Simulation summary

compound; case; method; remark; result
isolated slab of 3 cation layers cleaved from bulk brookite TiO2 parallel to (001); indexing cell: 9.2 × 5.4 × 5.1 Å, adsorbates: none; r2SCAN+rVV10; "not checked against measurements; it may have no barrier to the lower form; only metastable"; "specific surface energy (mean of both faces) 1.5 J/m²; E_rel with respect to the lowest minimum located for this film 86 meV per cation; abs(E_vac(top face) − E_vac(bottom face)) 0.00 eV"
the gas-phase dissociative ionization e⁻ + HfCl(OMe)2 → Hf(OMe)2 + Cl⁺ + 2 e⁻; -; ωB97M-V//ωB97X-D3(BJ); not checked against measurements; thermochemical threshold Eth(0 K) 18.00 eV
MgO; substitutional manganese on the magnesium site (MnMg), charge state 0, 5 unpaired spins, defect concentration 1e20 cm⁻³; PBEsol (partly with r2SCAN force constants) + T-matrix and Boltzmann transport; "the same calculation in r2SCAN missed its lab check; leaves out scattering by the defect's spin or reorientation"; "mean phonon scattering rate at 2 THz due solely to defect-induced IFC changes 0.029 ns⁻¹; mean phonon scattering rate at 3 THz due solely to defect-induced IFC changes 0.15 ns⁻¹; mean phonon scattering rate at 4 THz due solely to defect-induced IFC changes 0.49 ns⁻¹; mean phonon scattering rate at 6 THz due solely to defect-induced IFC changes 2.9 ns⁻¹; mean phonon scattering rate at 8 THz due solely to defect-induced IFC changes 29 ns⁻¹; mean phonon scattering rate at 12 THz due solely to defect-induced IFC changes 40 ns⁻¹"
the aqueous reaction CH3COOH + Zn(OH)(OZn(OH)(H2O)2)(H2O)2 → Zn(OH)(OC(O)(CH3))(H2O)2 + Zn(OH)2(H2O)2; undissociated molecules at 1 mol/L in pure water, no explicit solvent; ωB97M-V/SMD//B3LYP-D4; checked against only a few measurements; "Gibbs free energy of reaction at 25 °C 11.5 kJ/mol; electronic reaction energy ΔE 31.4 kJ/mol"
amorphous indium gallium zinc oxide (In:Ga:Zn = 1:2:1 in atomic ratio) with interstitial hydrogen; simulation cell of 171 atoms, sample ID 7; HISS; "a learned potential made the glass; not checked against measurements"; "thermodynamic transition level (+1/-1) below EC (most favorable site per charge state, only hydride configurations at q = -1) -0.15 eV; energy of the conduction band minimum relative to the (+1/-1) transition level, between each charge state's most favourable site -0.15 eV"
amorphous SiO2 with 4.1 OH/nm²; "reaction O-H* + HfCpCl3 → O-HfCl3* + CpH (HfCpCl3 = trichloro(cyclopentadienyl)hafnium) at a full inhibitor layer of acetic acid (bound by AcOH + OH* → C2H3O2* + H2O; 3.4 per nm²), less one molecule per cell,, supercell area 1.45 nm², p_gas = 10 Pa"; transition-state theory on ωB97M-V//r2SCAN+rVV10; "not checked against measurements; one patch of a glass that a learned potential made; the slab has a lower form; with estimated vibrations"; lg(k/s⁻¹) for the reaction starting from the adsorbed state, 250 °C -3.2
Cu (111), bare; "reaction HBpin → C6H12BO2* + H* (by C-H scission; HBpin = pinacolborane), supercell area 0.88 nm², p_gas = 10 Pa"; transition-state theory on optB88-vdW//r2SCAN+rVV10; "r2SCAN+rVV10 missed its lab check on sticking probabilities; with estimated vibrations"; lg(k/s⁻¹) for the reaction starting from the adsorbed state, 250 °C -0.8
gaseous iPr-amd; name: the neutral radical of the N,N'-diisopropylacetamidinato ligand; binary-encounter-Bethe (BEB) theory on Hartree-Fock orbitals with an ωB97M-V threshold; not checked against measurements; "total cross section for ionization by electron impact at 70 eV 23.4 Å²; total cross section for ionization by electron impact at 100 eV 23.0 Å²; total cross section for ionization by electron impact at 200 eV 18.5 Å²; total cross section for ionization by electron impact at 500 eV 10.9 Å²; total cross section for ionization by electron impact at 1000 eV 6.64 Å²"
Si(001)-(2×1)-H surface; "reaction SiH4(g) + H* → SiH3* + H2(g) (exchange with a surface group; the two bonds swap partners) at a surface Ge atom next to Ge, 2.36 nm² surface cell"; transition-state theory on ωB97M-V//r2SCAN+rVV10 with a CCSD(T) cluster correction; not checked against measurements; "log10 of the rate in s⁻¹ per unoccupied site for gas-phase reactant at 1 Torr crossing the barrier at 400 °C -15.2; log10 of the rate in s⁻¹ per unoccupied site for gas-phase reactant at 1 Torr crossing the barrier at 600 °C -10.8; log10 of the rate in s⁻¹ per unoccupied site for gas-phase reactant at 1 Torr crossing the barrier at 800 °C -8.0; log10 of the rate in s⁻¹ per unoccupied site for gas-phase reactant at 1 Torr crossing the barrier at 1000 °C -6.1; log10 k (s⁻¹) for barrier crossing from the adsorbed state, 400 °C -8.1"
m-HfO2 (space group P21/c) with substitutional Al at 6.25% and Sc at 6.25% of cation sites plus charge-compensating vacancies at 3.12% of O sites; no applied stress, one SQS realization with cell contents Hf28Al2Sc2O62; DFT-PBEsol; not checked against measurements; mean electronic dielectric constant 4.81
amorphous In-Ga-Zn oxide (In:Ga:Zn = 3:1:2); "O atom (bonded to 2 In, 1 Ga and 1 Zn; 3.94 Å from the defect) at an O vacancy (charge 0; the missing O was bonded to 4 In; nearest metals In at 1.7 Å, In at 2.1 Å, In at 2.2 Å, In at 2.4 Å and Ga at 3.4 Å)"; LAK on r2SCAN geometries; "such values missed their lab check; a learned potential made the glass; includes a lasting rearrangement of the glass; the sign means little, as η is near 1"; ¹⁷O QCC (C_Q) -3.01 MHz
Mo(N(CH3)2)4 adsorbed on Mo(321); -; rev-vdW-DF2; "this method missed its lab check; some starts fell apart, so it may be short-lived"; "adsorbate binding energy (negative = attractive) -4.31 eV; E_form using solid Mo and CH4, NH3 and H2 gases as references 4.89 eV"